La$_{2}$NiAg [P2$_{1}$/m, No. 11], neutral Ag on the La site (Ag$_{\mathrm{La}}$) (next to 3 Ag and 4 Ni), supercell of 32 atoms; SG4; electronic DOS in a window of about ±0.4 eV centered on the Fermi energy: 0.872 states/eV per atom
BaTiPt [P4/nmm], Au substituting for Pt, 1 in 8; DFT (PBEsol); electronic DOS in a window of about ±0.4 eV centered on the Fermi energy: 1.085 states/eV per atom
Hf$_{3}$VN$_{4}$ [Pm$\bar{3}$m, No. 221]; DFT (LDA) (remark: not the ground state); electronic DOS in a window of about ±0.4 eV centered on the Fermi energy: 0.487 states/eV per atom; spin polarization P close to the Fermi level: 27.46 %; maximum site-projected spin moment: 1.335 μB
La$_{2}$RuNi$_{3}$Si$_{4}$ [P$\bar{4}$m2, No. 115], Fe at the Ru position (Fe$_{\mathrm{Ru}}$), 1-in-4 replacement; hybrid DFT (HSE06); electronic DOS in a window of about ±0.4 eV centered on the Fermi energy: 0.336 states/eV per atom
Sc$_{2}$NiZn$_{3}$ [R$\bar{3}$m, No. 166]; DFT (r2SCAN); electronic DOS in a window of about ±0.4 eV centered on the Fermi energy: 0.702 states/eV per atom
Zr5CoSb3 [P63/mcm], Ir substituting for Co, 1 in 4; DFT (PBEsol); electronic DOS in a window of about ±0.4 eV centered on the Fermi energy: 0.700 states/eV per atom
Fe$_{3}$Co$_{4}$Ge [P4/mmm, No. 123], Cu at the Co position (Cu$_{\mathrm{Co}}$), 1-in-16 replacement; DFT (r2SCAN); electronic DOS in a window of about ±0.4 eV centered on the Fermi energy: 0.338 states/eV per atom; spin polarization P close to the Fermi level: -10.80 %; total spin magnetic moment of the cell: 61.22 μB; maximum site-projected spin moment: 3.157 μB
Sc$_{2}$C [P$\bar{3}$m1, No. 164], Re at the Sc position (Re$_{\mathrm{Sc}}$), 1-in-18 replacement; hybrid DFT (HSE06); electronic DOS in a window of about ±0.4 eV centered on the Fermi energy: 0.496 states/eV per atom
W3Mo [C2/m], neutral W vacancy (site 3 of 3), 32-atom cell; HSE03; electronic DOS in a window of about ±0.4 eV centered on the Fermi energy: 0.417 states/eV per atom
sudovikovite (PtSe$_{2}$); vdW-DF-cx; electronic DOS in a window of about ±0.4 eV centered on the Fermi energy: 0.254 states/eV per atom
Ti$_{4}$SnN$_{2}$O [P$\bar{6}$m2, No. 187], neutral vacant Ti site (Va$_{\mathrm{Ti}}$) (6-fold site), supercell of 32 atoms; DFT (LDA); electronic DOS in a window of about ±0.4 eV centered on the Fermi energy: 0.533 states/eV per atom
Y$_{3}$Ru$_{2}$Al$_{9}$ [Immm, No. 71], neutral vacant Al site (Va$_{\mathrm{Al}}$) (8-fold site), supercell of 28 atoms; DFT (r2SCAN) (remark: doubtful: the average over energy may be far from the value at the Fermi level itself, and can even change the other way); electronic DOS in a window of about ±0.4 eV centered on the Fermi energy: 0.487 states/eV per atom
Mn$_{11}$Si$_{5}$ [Pm$\bar{3}$m, No. 221], Al at the Si position (Al$_{\mathrm{Si}}$) (site 1 of 3), 1-in-10 replacement; r2SCAN+rVV10 (remark: doubtful); electronic DOS in a window of about ±0.4 eV centered on the Fermi energy: 0.565 states/eV per atom; spin polarization P close to the Fermi level: 94.82 %; total spin magnetic moment of the cell: 1.001 μB; maximum site-projected spin moment: 3.117 μB
ScHfZr$_{2}$N [P2/m, No. 10], Bi at the Sc position (Bi$_{\mathrm{Sc}}$), 1-in-6 replacement; mBEEF; electronic DOS in a window of about ±0.4 eV centered on the Fermi energy: 0.857 states/eV per atom
CrPt$_{2}$Al$_{4}$ [C2/m, No. 12], Si at the Al position (Si$_{\mathrm{Al}}$) (11-fold site), 1-in-24 replacement; hybrid DFT (HSE06); electronic DOS in a window of about ±0.4 eV centered on the Fermi energy: 0.146 states/eV per atom; maximum site-projected spin moment: 3.526 μB
merenskyite (PdTe$_{2}$), Zr at the Pd position (Zr$_{\mathrm{Pd}}$), 1-in-9 replacement; DFT (PBEsol); electronic DOS in a window of about ±0.4 eV centered on the Fermi energy: 0.475 states/eV per atom
ScAl2 [P63/mmc], Y substituting for Sc, 1 in 12; DFT (r2SCAN); electronic DOS in a window of about ±0.4 eV centered on the Fermi energy: 0.544 states/eV per atom
CrIr$_{2}$Rh [I$\bar{4}$m2, No. 119], neutral vacant Rh site (Va$_{\mathrm{Rh}}$), supercell of 32 atoms; SCAN+rVV10; electronic DOS in a window of about ±0.4 eV centered on the Fermi energy: 0.931 states/eV per atom; spin polarization P close to the Fermi level: 12.04 %; total spin magnetic moment of the cell: 16.95 μB; maximum site-projected spin moment: 2.536 μB
Pd$_{4}$Ag [R$\bar{3}$m, No. 166], neutral vacant Ag site (Va$_{\mathrm{Ag}}$), supercell of 35 atoms; DFT (r2SCAN); electronic DOS in a window of about ±0.4 eV centered on the Fermi energy: 1.422 states/eV per atom
SrMo$_{15}$ [R$\bar{3}$m, No. 166], near configuration; DFT (PBEsol); electronic DOS in a window of about ±0.4 eV centered on the Fermi energy: 0.638 states/eV per atom
Ti2AlC MAX phase [P63/mmc]; MS-B86bl; electronic DOS in a window of about ±0.4 eV centered on the Fermi energy: 0.370 states/eV per atom
Sc25Cd2N27 [R-3m], far pair; DFT (r2SCAN); electronic DOS in a window of about ±0.4 eV centered on the Fermi energy: 0.218 states/eV per atom; E$_{int}$ of the pair (< 0 for attraction): -0.001 eV
half-Heusler MgPdSb [F$\bar{4}$3m, No. 216], Sn at the Sb position (Sn$_{\mathrm{Sb}}$), doped with 7.69% tin; BLYP; electronic DOS in a window of about ±0.4 eV centered on the Fermi energy: 0.398 states/eV per atom
Mo$_{2}$Cr$_{3}$Fe [R$\bar{3}$m, No. 166], neutral vacant Cr site (Va$_{\mathrm{Cr}}$), supercell of 24 atoms; DFT (r2SCAN) (remark: doubtful); electronic DOS in a window of about ±0.4 eV centered on the Fermi energy: 1.032 states/eV per atom; spin polarization P close to the Fermi level: 0.09 %; total spin magnetic moment of the cell: 8.572 μB; maximum site-projected spin moment: 2.186 μB
Ir3Co5 [I4/mmm]; r2SCAN+rVV10; electronic DOS in a window of about ±0.4 eV centered on the Fermi energy: 1.018 states/eV per atom; spin polarization P close to the Fermi level: -39.47 %; maximum site-projected spin moment: 2.086 μB
Hf$_{2}$Zr$_{3}$Sb$_{3}$ [P6$_{3}$/mcm, No. 193], neutral interstitial H atom (H$_{\mathrm{i}}$), supercell of 32 atoms; HISS; electronic DOS in a window of about ±0.4 eV centered on the Fermi energy: 0.558 states/eV per atom
LaRuIrP2 [P4/nmm]; DFT (PBEsol); electronic DOS in a window of about ±0.4 eV centered on the Fermi energy: 0.386 states/eV per atom
WTiMo2S8 [Imm2]; GFN1-xTB (tight binding) (remark: doubtful: it relaxed to a cell whose proportions differ from the given one's by over 8%); electronic DOS in a window of about ±0.4 eV centered on the Fermi energy: 0.331 states/eV per atom
YRu$_{2}$Ga$_{2}$B [P4/mmm, No. 123], Pt at the Ru position (Pt$_{\mathrm{Ru}}$), 1-in-8 replacement; DFT (LDA); electronic DOS in a window of about ±0.4 eV centered on the Fermi energy: 0.376 states/eV per atom
Sc$_{2}$IrNiPt$_{2}$ [C2/m, No. 12]; DFT (r2SCAN); electronic DOS in a window of about ±0.4 eV centered on the Fermi energy: 0.794 states/eV per atom; arithmetic mean of the Voigt and Reuss shear moduli: 84.22 GPa; polycrystalline Young's modulus (Hill): 221.1 GPa; Poisson's ratio (Voigt–Reuss–Hill average): 0.313; polycrystalline P-wave velocity: 4.956 km s⁻¹; transverse sound velocity v$_{t}$ of the polycrystalline aggregate: 2.588 km s⁻¹
MnFe$_{3}$Se$_{4}$ [P$\bar{4}$2m, No. 111], Te at the Se position (Te$_{\mathrm{Se}}$), 1-in-16 replacement; GAM; electronic DOS in a window of about ±0.4 eV centered on the Fermi energy: 0.827 states/eV per atom; spin polarization P close to the Fermi level: 25.20 %; total spin magnetic moment of the cell: 0.676 μB; maximum site-projected spin moment: 3.188 μB
Mn2RhSe4 [P1], neutral H interstitial, 35-atom cell; r2SCAN+rVV10; electronic DOS in a window of about ±0.4 eV centered on the Fermi energy: 0.346 states/eV per atom; spin polarization P close to the Fermi level: -33.55 %; total spin magnetic moment of the cell: 3.601 μB; maximum site-projected spin moment: 4.293 μB